Calculated properties

| compound | space group | theory | result |
|---|---|---|---|
| Sr<sub>2</sub>Ir<sub>2</sub>Sn | Immm | r²SCAN+rVV10 | density 9.30 g cm⁻³; E<sub>hull</sub> (compound itself excluded from the hull) 66 meV/atom; atomization energy per atom 4.98 eV per atom; DOS(E<sub>F</sub>) 0.56 per eV per atom |
| Y2W2O7 | I41/a | r²SCAN+U | density 7.95 g cm⁻³; E<sub>hull</sub> (compound itself excluded from the hull) 46 meV/atom |
| pyrochlore Y<sub>2</sub>Ir<sub>2</sub>O<sub>7</sub> | - | r2SCAN meta-GGA | density 8.53 g cm⁻³; E<sub>hull</sub> (compound itself excluded from the hull) -26 meV/atom; atomization energy per atom 6.16 eV per atom; DOS(E<sub>F</sub>) 0.25 per eV per atom |
| RbSnH | P2<sub>1</sub>/m | r²SCAN+rVV10 | density 3.82 g cm⁻³; E<sub>hull</sub> (compound itself excluded from the hull) -19 meV/atom; atomization energy per atom 2.49 eV per atom |
| Sc2InS4 | C2/m | r2SCAN meta-GGA | density 3.43 g cm⁻³; E<sub>hull</sub> (compound itself excluded from the hull) 68 meV/atom; atomization energy per atom 4.89 eV per atom |
| NaCaSiO3(OH) | P21 | r2SCAN meta-GGA | density 2.80 g cm⁻³; E<sub>hull</sub> (compound itself excluded from the hull) -8 meV/atom; atomization energy per atom 5.32 eV per atom |
| SrCaW<sub>2</sub>O<sub>8</sub> | I-4 | r2SCAN meta-GGA | density 6.23 g cm⁻³; E<sub>hull</sub> (compound itself excluded from the hull) 8 meV/atom; atomization energy per atom 6.42 eV per atom |
| TiPtZn2 | F-43m | r2SCAN meta-GGA | density 10.66 g cm⁻³; E<sub>hull</sub> (compound itself excluded from the hull) 10 meV/atom; atomization energy per atom 3.91 eV per atom; DOS(E<sub>F</sub>) 0.38 per eV per atom |
| CaZnGa<sub>4</sub> | P6/mmm | r2SCAN meta-GGA | density 5.58 g cm⁻³; E<sub>hull</sub> (compound itself excluded from the hull) 125 meV/atom; atomization energy per atom 2.73 eV per atom; DOS(E<sub>F</sub>) 0.36 per eV per atom |
| MgNbAg | P4/nmm | r2SCAN meta-GGA | density 6.57 g cm⁻³; E<sub>hull</sub> (compound itself excluded from the hull) 274 meV/atom; atomization energy per atom 3.53 eV per atom; DOS(E<sub>F</sub>) 0.71 per eV per atom |
| HfNb<sub>3</sub>C<sub>4</sub> | Pm-3m | r2SCAN meta-GGA | density 9.09 g cm⁻³; E<sub>hull</sub> (compound itself excluded from the hull) 13 meV/atom; atomization energy per atom 7.76 eV per atom; DOS(E<sub>F</sub>) 0.31 per eV per atom |
| MgV2O5 | Cmcm | r2SCAN meta-GGA | density 3.40 g cm⁻³; E<sub>hull</sub> (compound itself excluded from the hull) 32 meV/atom; atomization energy per atom 5.89 eV per atom |